Calculations on CsNbO3 [R3m] with hybrid DFT (HSE06) yield a calculated band gap of 4.55 eV. With DFT (PBEsol), we obtain for Al₅NiRu₄ [P4/mmm, tetragonal] a calculated band gap of 0.00 eV. With DFT (r2SCAN), we obtain for CrIr [P4/mmm, tetragonal] a calculated band gap of 0.00 eV. Calculations on LaSi [Pnma] (on the lattice of ZrSi) with DFT (PBEsol) yield a calculated band gap of 0.00 eV. With GFN1-xTB (tight binding), we obtain for GeSi₅ [P3m1, trigonal] (ε_biax = -2.25% in the (0001) plane, all other strains zero) a calculated band gap of 0.30 eV. Calculations on GeHfO₈Sn₂ [Cmm2, orthorhombic] with evGW0@r2SCAN yield a calculated band gap of 4.11 eV. Calculations on bcc F₆S with HSE06+D3 yield a calculated band gap of 9.32 eV. Calculations on MgO₂Sn [I4mm, tetragonal] (+1% equibiaxial strain in (100)) with HSE06+D3 yield a calculated band gap of 2.94 eV.